Calculated properties

LaYTi2O6 (space group Fm-3m) by GGA-PBEsol => mass density 5.984 g cm⁻³, mean nearest-neighbour distance 2.098 Å, length of lattice vector a 7.751 Å, avg. NN distance at the Ti site (6 neighbors) 1.938 Å
HfZrO4 (space group P21/c) by r²SCAN+rVV10 => calculated smallest direct gap 4.263 eV
LiLaHfTiO6 (space group F-43m), at 5 GPa by GGA-PBE => calculated band-gap energy 2.48 eV
Mn3FeCu3O8 (space group P-1) by PBE+U => cell volume per atom 11.3 Å³ per atom
Hf2TiTaN4 (space group P2/m) by GGA-PBE => avg. NN distance at the Ta site (6 neighbors) 2.217 Å
CdZnGe2O6 (space group R3), on the lattice of CdZnHf2O6 by LDA (VWN) => calculated band-gap energy 0.78 eV
zinc-blende SnS by GGA-PBEsol => structural energy difference relative to the Cmcm form 366.5 meV/atom
GeSi5C6 (space group P3m1) by GFN1-xTB (tight binding) => cell volume per atom 11.4 Å³ per atom
Li2ZrMoO6 (space group R3), at 5 GPa by GGA-PBE => ΔV/V -4.432 %
MnGa2S4, 2D slab by PBE+rVV10L => calculated band-gap energy 0.00 eV
Sc2TiSiO7 (space group Cm), +0.5% uniaxial strain along [100] by GGA-PBEsol (remark: doubtful) => harmonic mean of the directional hole effective masses 4.913 m_0
TiNiSi2 (space group P4/mmm), +3% uniaxial strain along [001] by TPSS => calculated band-gap energy 0.00 eV
Al3ScN4 (space group P-43m) by GGA-PBE (remark: without LO-TO splitting) => highest phonon wavenumber at q = 0 (without LO–TO splitting) 699 cm-1
Al2Se2ClBr (space group Pmm2) by PBE+D3(BJ) => conduction-band effective mass 1.23 m_0
TiW (space group Cmmm) by r²SCAN => calculated band-gap energy 0.00 eV
TiTaSiGe (space group Pmmm), -2% biaxial strain in the (001) plane by TPSS => mean density of states in a window of roughly ±0.2 eV centred on E_F 0.468 states/eV per atom